Simulation summary

HSE06 ΔSCF on r2SCAN+rVV10 geometries predicts that a C atom (in C4H10AlO; bonded to 3 H and Al) of reacted AlMe2(OiPr) (split into C4H10AlO (on O) and CH3 (on Si)) on SiO2 (amorphous, 4.1 surface OH per nm²) (adsorbed at a surface density of 0.69 × 10¹⁴ per cm²) (remark: its lab check passed, but had no case like this; one small patch, and a learned potential made the glass; the surface is metastable, as it has a lower form; other products may be lower) has a C 1s binding energy (referenced to the vacuum level of the adsorbate-free surface, calibrated to one measured line) of 289.69 eV.